DFT results

We ran r²SCAN+U+rVV10 shifted to the HSE06 gap on Cs2GaTiBr6 (Immm) and found that its refractive index at 589 nm for light polarized along a is 2.19, its refractive index along the b axis at 589 nm is 2.18 and its real part of the refractive index for E ∥ c at 589 nm is 2.17.
We ran r²SCAN shifted to the HSE06 gap on KNaGdTaO5 (P4/nmm) and found that its refractive index at 589 nm (E ⊥ c) is 1.87 and its real part of the refractive index for E ∥ c at 589 nm is 1.86.
We ran r²SCAN shifted to the HSE06 gap on ScSnF₇ (scandium tin fluoride) (P2₁) and found that its real part of the refractive index at 589 nm with the electric field 10° off the a axis is 1.49, its refractive index along the b axis at 589 nm is 1.51 and its principal index of refraction at λ = 589 nm with vibration direction 24° from c is 1.52.
When gallium antimonide (GaSb) (P4₂/mnm) is calculated with r²SCAN+rVV10 shifted to the HSE06 gap, the refractive index at 589 nm (E ⊥ c) is 4.30 and the real part of the refractive index for E ∥ c at 589 nm is 4.03. When GaSb (F-43m) is measured, the refractive index is 3.7 (single crystal, at 4300 nm) and the refractive index is 4 (at 1700 nm).
We ran r²SCAN+rVV10 shifted to the HSE06 gap on CsK₂BSe₃ (Pmmn) and found that its refractive index at 589 nm for light polarized along a is 2.04, its refractive index along the b axis at 589 nm is 1.79 and its real part of the refractive index for E ∥ c at 589 nm is 2.08.
We ran r²SCAN+U shifted to the HSE06 gap on Cu₅Cr₂O₂(PO₄)₄ (C2) and found that its refractive index n for 589 nm light polarised nearly normal to the b–c plane is 1.89, its refractive index along the b axis at 589 nm is 1.98 and its principal index of refraction at λ = 589 nm with vibration direction 9° from c is 2.04.
When CsLaTeS (R3m) is calculated with r²SCAN+rVV10 shifted to the HSE06 gap, the refractive index at 589 nm (E ⊥ c) is 2.56 and the real part of the refractive index for E ∥ c at 589 nm is 2.40.
When Ca₆N₃IBr₂ (P3̄m1) is calculated with r²SCAN shifted to the HSE06 gap, the refractive index at 589 nm (E ⊥ c) is 2.22 and the real part of the refractive index for E ∥ c at 589 nm is 2.26.
We ran r²SCAN shifted to the HSE06 gap on NaCuSc₂Se₄ (sodium copper scandium selenide) (Cmcm) and found that its refractive index at 589 nm for light polarized along a is 3.16, its refractive index along the b axis at 589 nm is 3.23 and its real part of the refractive index for E ∥ c at 589 nm is 3.28.
When HfH2S (R3m) is calculated with r²SCAN shifted to the HSE06 gap, the refractive index at 589 nm (E ⊥ c) is 3.02 and the real part of the refractive index for E ∥ c at 589 nm is 3.37.
When K₂LaP₂S₇ (P2₁/c) is calculated with r²SCAN+rVV10 shifted to the HSE06 gap, the principal index of refraction at λ = 589 nm with vibration direction 35° from c is 2.18, the refractive index along the b axis at 589 nm is 2.24 and the real part of the refractive index at 589 nm with the electric field 52° off the a axis is 2.30.
When KIn₃S₅ (potassium indium sulfide) (C2/m) is calculated with r²SCAN shifted to the HSE06 gap, the real part of the refractive index at 589 nm with the electric field 46° off the a axis is 2.58, the refractive index along the b axis at 589 nm is 2.62 and the principal index of refraction at λ = 589 nm with vibration direction 13° from c is 2.64.